{"compound": "trigonal Ge2N4Zr", "space_group": "P-3m1, no. 164", "method": "r²SCAN", "magnetization M [μB per atom]": 0.0}
{"compound": "HfSi(110) on a c-BN(110) substrate, lattice match 2", "method": "r²SCAN+rVV10 with HSE06 band edges", "remark": "this method failed a lab check: a barrier's change between two metals on one substrate", "n-SBH [eV]": 2.62, "p-SBH [eV]": 3.17}
{"compound": "Y2BiO2(001) on a Zn2SnO4(001) [spinel (100)] substrate", "method": "r²SCAN+rVV10", "remark": "this method failed a lab check: work of separation", "work of separation [J/m^2]": 2.67}
{"compound": "Fm-3m SrF2(111) on F-43m BeS(111)B", "method": "r²SCAN+rVV10", "work of separation [J/m^2]": 0.818, "closest atomic contact across the interface [Å]": 1.52, "interface dipole potential [eV]": -1.54}
{"compound": "monoclinic PbZn8Sn3O16 (lead zinc tin oxide)", "space_group": "P2, no. 3", "system": "(101) slab", "method": "r²SCAN", "remark": "may be polar", "surface energy γ [J/m^2]": 1.2}
{"compound": "GeSi7N16", "space_group": "R-3", "method": "r²SCAN", "lattice mismatch strain on GaN(0001) (best symmetry-preserving match) [%]": 0.7, "minimal coincident interface area (MCIA) with GaN(0001) at 2% tolerance [Å²]": 35, "lattice mismatch strain with GaN(0001) for the best simple match that retains symmetry [%]": 0.7, "in-plane strain for the best simple epitaxial match to (0001)-oriented GaN [%]": 0.7}
{"compound": "NbIr(110) on a BaZrO3(110) substrate", "method": "r²SCAN+rVV10", "closest atomic contact across the interface [Å]": 2.11, "interface dipole potential [eV]": 1.79}
{"compound": "P63mc CdBr2(0001) [4H polytype] on P63mc InN(10-10)", "method": "r²SCAN+rVV10", "work of separation [J/m^2]": 0.345, "closest atomic contact across the interface [Å]": 3.32, "interface dipole potential [eV]": -0.335}
{"compound": "Li on GaP(110)", "method": "r²SCAN", "interfacial energy γ [J/m^2]": -2.48}
{"compound": "AlAs(110) on Ga2AsP(100) [zincblende (110)]", "method": "r²SCAN+rVV10 with HSE06 band edges", "barrier height for holes going from AlAs to Ga2AsP [eV]": -0.363, "barrier height for electrons going from Ga2AsP to AlAs [eV]": -0.143}
{"compound": "P63/mmc SrIn2P2(0001) on I4/mmm SnF4(001)", "method": "r²SCAN+rVV10 with HSE06 band edges", "barrier height for holes going from SrIn2P2 to SnF4 [eV]": 5.30, "barrier height for electrons going from SnF4 to SrIn2P2 [eV]": 0.761}
{"compound": "MoSe2 on HfSeS", "method": "HSE06 with r²SCAN's spin-orbit shift", "calculated band gap Eg of HfSeS [eV]": 1.41, "calculated band gap Eg of MoSe2 [eV]": 1.79}
{"compound": "interface of AlGaAs (31.25% Al) with ZnSSe (68.75% Se) on a (110) GaAs substrate", "method": "HSE06 + spin-orbit coupling", "barrier height for holes going from Al0.3125Ga0.6875As to ZnS0.3125Se0.6875 [eV]": 0.939, "calculated band gap Eg of Al0.3125Ga0.6875As [eV]": 1.72, "calculated band gap Eg of ZnS0.3125Se0.6875 [eV]": 2.38}
{"compound": "Pnnm RuSb2(010) on P6322 CaTa4O11(10-12)", "method": "r²SCAN+rVV10 with HSE06 band edges", "barrier height for holes going from RuSb2 to CaTa4O11 [eV]": 3.44, "barrier height for electrons going from CaTa4O11 to RuSb2 [eV]": -0.987}
{"compound": "SrF2(110) on a MoSe2(0001) substrate", "method": "r²SCAN+rVV10", "work of separation [J/m^2]": 0.292, "closest atomic contact across the interface [Å]": 3.25, "interface dipole potential [eV]": -0.0949}
{"compound": "TiN(100) on a NdHg(100) substrate", "method": "r²SCAN+rVV10", "work of separation [J/m^2]": 1.77, "closest atomic contact across the interface [Å]": 2.49, "work function difference (TiN minus NdHg) [eV]": -0.379}
{"compound": "MgF2(100) on a CeO2(110) substrate", "method": "r²SCAN+rVV10", "work of separation [J/m^2]": 0.559, "closest atomic contact across the interface [Å]": 1.93, "interface dipole potential [eV]": 1.59}
{"compound": "Fm-3m LiI(110) on Aea2 Si2CN4(100)", "method": "r²SCAN+rVV10", "work of separation [J/m^2]": 0.491, "closest atomic contact across the interface [Å]": 1.98, "interface dipole potential [eV]": -0.213}
{"compound": "FeNi3Si8", "space_group": "Pm-3m", "method": "r²SCAN", "mass density [g/cm3]": 4.95, "E_hull (compound itself excluded from the hull) [meV/atom]": -30, "cohesive energy (E_coh) [eV per atom]": 5.03, "DOS at EF [per eV per atom]": 0.17}
{"compound": "TiSe2(0001) on a cubic ZnS(110) substrate", "method": "r²SCAN+rVV10 with HSE06 band edges", "remark": "this method failed a lab check: a barrier's change between two metals on one substrate", "n-SBH [eV]": 2.11, "p-SBH [eV]": 1.29}
{"compound": "R-3 MgTiO3(01-12) on R-3c Cr2O3(01-12), fit 2", "method": "r²SCAN+rVV10 with HSE06 band edges", "barrier height for holes going from MgTiO3 to Cr2O3 [eV]": -1.12, "barrier height for electrons going from Cr2O3 to MgTiO3 [eV]": -0.401}
{"compound": "tetragonal RaLaFe2O5 (radium lanthanum iron oxide)", "space_group": "P4/mmm, no. 123", "method": "r²SCAN", "elastic shear modulus [GPa]": 74, "Young's modulus of elasticity [GPa]": 189}
{"compound": "InN(11-20) on an AlAs(110) substrate", "method": "r²SCAN+rVV10", "work of separation [J/m^2]": 1.52, "closest atomic contact across the interface [Å]": 1.85, "interface dipole potential [eV]": -0.732}
{"compound": "NaMnAs", "space_group": "P4/nmm", "method": "r²SCAN", "formation energy [eV per atom]": -0.7}